Task: estimate the r²SCAN result for a Ga atom (neighbours O at 1.88, 1.89, 1.93, 1.93 and 2.06 Å; nearest metal Zn at 2.96 Å; 2.49 Å from the defect) at interstitial H (charge +1; as a hydroxyl; nearest metals Ga at 2.3 Å, In at 2.5 Å, Ga at 2.5 Å, Zn at 2.6 Å and Ga at 2.7 Å) in InGaZnO₄ quenched into the amorphous state at 270 K ps⁻¹ (remark: such values missed their lab check; a learned potential made the glass; the sign means little, as η is near 1).
Answer: ⁷¹Ga C_Q 15.9 MHz and asymmetry parameter η of the electric field gradient tensor 0.95